When HgZnTe2 (space group P-4m2, No. 115) is calculated with PBEsol, the volume is 31 Å³/atom.
We ran r2SCAN+rVV10 on V2MoCr (space group Immm) and found that its volume is 13 Å³/atom.